Zr₄Co₇Si₆ (zirconium cobalt silicide) (Im3̄m), neutral silicon-on-cobalt antisite defect (SiCo) (6-fold site), 34-atom cell, from the pure elements by PET-OMat-S (machine-learned potential) => energy of formation 2.04 eV
SnSi3 (R3m), neutral Si-on-Sn antisite, 28-atom cell, Si-rich by rSCAN (remark: doubtful: it includes the strain energy of another functional's geometry) => energy of formation 0.24 eV
Nb₂VN₃ (niobium vanadium nitride) (Pmn2₁), neutral niobium-site vacancy (v_{Nb}) (site 1 of 2), 24-atom cell, from the pure elements by DFT-PBEsol (remark: doubtful: it includes the strain energy of another functional's geometry) => energy of formation 5.13 eV
Zr2CS MAX phase (P63/mmc), neutral S interstitial, 32-atom cell, from the pure elements by DFT-r2SCAN => energy of formation 4.99 eV
YIn₃N₄ (yttrium indium nitride) (Pm3̄m), neutral nitrogen-site vacancy (VN) (next to 4 In and 2 Y), 32-atom cell, from the pure elements by DFT-PBEsol => energy of formation 1.29 eV
Cd₅ZnSSe₅ (P3m1), neutral cadmium-site vacancy (VCd) (site 3 of 5), 36-atom cell, from the pure elements by PBE+D3(BJ) (remark: doubtful: it includes the strain energy of another functional's geometry) => energy of formation 3.42 eV
Al₇P₄As₃ (R3m), neutral arsenic-site vacancy (VAs) (site 2 of 3), 42-atom cell, from the pure elements by DFT-PBE => energy of formation 3.75 eV
intermetallic PtPdNi₂ (Pmmm), neutral platinum-site vacancy (VPt), 32-atom cell, from the pure elements by DFT-PBE => energy of formation 1.72 eV
Pt₃Ni₅Si₈ (platinum nickel silicide) (Cm), neutral silicon-on-nickel antisite defect (SiNi) (site 2 of 4), 32-atom cell, from the pure elements by DFT-PBE => energy of formation 2.47 eV
intermetallic Ru₂Pt₂NiAl₅ (P4mm), neutral ruthenium-site vacancy (VRu) (next to 8 Al, 1 Pt and 5 Ru), 40-atom cell, from the pure elements by SevenNet-l3i5 (machine-learned potential) => energy of formation 1.31 eV
B-Ta₂O₅, neutral oxygen-site vacancy (VO) (site 3 of 3), 28-atom cell, Ta-rich by DFT-PBEsol => energy of formation 2.37 eV
Ga₄P₂AsSb (I4̄), neutral antimony-on-phosphorus antisite defect (SbP) (site 2 of 2), 32-atom cell, from the pure elements by DFT-PBEsol => energy of formation 0.78 eV